Formula	Space group	Method	Result
monoclinic Sr2YSbO6	#14	r²SCAN	C46 5.5 GPa
monoclinic Pb2CdO2Cl2	#12	r²SCAN+rVV10	C11 82.1 GPa; C12 37.4 GPa; C13 18.1 GPa; C22 72.9 GPa; C23 25.5 GPa; C33 44.9 GPa
monoclinic Ag2CuRhF6	#14	r²SCAN	C46 -0.1 GPa
orthorhombic Dy6Co2Al	#71	r²SCAN	C11 105 GPa; C12 34.7 GPa; C13 37.9 GPa; C22 90.3 GPa; C23 29.3 GPa; C33 96.6 GPa
orthorhombic YMg5Pd2	#71	r²SCAN	C44 17.4 GPa; C55 36.1 GPa; C66 41.4 GPa
monoclinic Sr2Pb3O8	#12	r²SCAN	C46 -0.6 GPa
Cu2HgSnTe2Se2	Fmm2	r²SCAN+rVV10	C11 91.5 GPa; C12 31.2 GPa; C13 47.7 GPa; C22 87.2 GPa; C23 49.2 GPa; C33 72.8 GPa
monoclinic Ti2Nb2Mo3	#12	r²SCAN	C46 -23.6 GPa
triclinic BaMo(PO4)2	#2	r²SCAN+U	C44 42.8 GPa; C55 36.5 GPa; C66 38.4 GPa; C14 1.9 GPa; C15 19.7 GPa; C16 -21.9 GPa
Nd4Mg3Co2	P2/m	r²SCAN	C46 -4.3 GPa
rhombohedral Ba7Ca2Mn3V2O20	#166	r²SCAN+U	C11 160 GPa; C12 61.3 GPa; C13 53.4 GPa; C33 207 GPa; C44 38.3 GPa; C14 -1.9 GPa
trigonal ScZrZn2Ga2	#164	r²SCAN	C11 225 GPa; C12 56.4 GPa; C13 60.7 GPa; C33 153 GPa; C44 90.5 GPa; C14 -0.1 GPa
orthorhombic KBeP	#62	r²SCAN	C44 15.9 GPa; C55 19.8 GPa; C66 6.7 GPa
orthorhombic CaNiPt	#74	r²SCAN	C44 58.2 GPa; C55 66.9 GPa; C66 46.0 GPa
monoclinic PdAu2Sn4	#12	r²SCAN	C11 144 GPa; C12 56.3 GPa; C13 50.7 GPa; C22 106 GPa; C23 73.9 GPa; C33 112 GPa
monoclinic Ca3P2F	#15	r²SCAN	C44 22.1 GPa; C55 34.2 GPa; C66 24.1 GPa; C15 -9.2 GPa; C25 -0.5 GPa; C35 -0.6 GPa